Calculated properties

| Formula | System | Functional | Mean Bader charge of Y [e] | Mean Bader charge of Hf [e] | Mean Bader charge of O [e] | Mean Bader charge of F [e] |
|---|---|---|---|---|---|---|
| antipolar HfO₂ (orthorhombic, Pbca, No. 61) with site occupancies of 12.5% Y (cation) and 6.25% F (anion) | σ = 0, single SQS configuration, Hf₂₈Y₄O₆₀F₄ | r2SCAN+rVV10 | 2.26 | 2.73 | -1.37 | -0.82 |